Computed values

Within r²SCAN, Ca2Cu3Ga6 [P-62m, #189] is found to have a nearest neighbours (Cu–Ga) of 2.39 Å and a nearest neighbours (Ca–Ga) of 3.14 Å.
Within r²SCAN, C15 ZrCo2 [Fd-3m, #227] is found to have a mean Bader basin volume (Zr) of 13.7 Å³ and a mean Bader basin volume (Co) of 14.1 Å³.
Within r²SCAN, TaNb2AlB8 [P6/mmm] is found to have a states at Fermi level with spin-orbit coupling of 0.25 per eV per atom and a cohesive energy with spin-orbit coupling of 6.67 eV/atom.
Mn5P4 [I4/m, #87] was studied in r²SCAN, where its plasma frequency equals 2.19 eV, its rms Fermi velocity equals 2.23 ×10⁵ m/s, its resistivity times mean free path equals 26.3 ×10⁻¹⁶ Ω m², its lowest plasma frequency equals 1.41 eV, its highest plasma frequency equals 3.23 eV and its resistivity times mean free path along best axis equals 13.4 ×10⁻¹⁶ Ω m².
Y2Ag3SbSe6 [C2/m] was studied in r2SCAN shifted to the HSE06 gap, where its theoretical onset above band gap equals 0.72 eV, its onset of direct absorption at 10 per μm equals 2.15 eV, its direct absorption at 589 nm equals 6.4 per μm and its efficiency of an ideal solar cell 0.5 μm thick by direct absorption equals 15.3 %.
Within r²SCAN, Y3Sc [P63/mmc, #194] is found to have a formation energy of 0.02 eV per atom.
UPt [Cmcm] was studied in r²SCAN (remark: metallic, and in good metals electrons carry most of the heat), where its bulk over shear modulus equals 3.81, its longitudinal sound speed equals 3.16 km/s, its transverse sound speed equals 1.40 km/s, its mean sound speed equals 1.58 km/s, its Debye temperature equals 165 K and its minimum lattice thermal conductivity equals 0.41 W/(m K).
Ag3S2 [Fdd2] was studied in r²SCAN, where its electrons per atom (filled shells, Ag 4d) equals 9.7, its band centre from the Fermi level (filled shells, Ag 4d) equals -4.04 eV, its electrons per atom (filled shells, S 3p) equals 4.8 and its band centre from the Fermi level (filled shells, S 3p) equals -3.39 eV.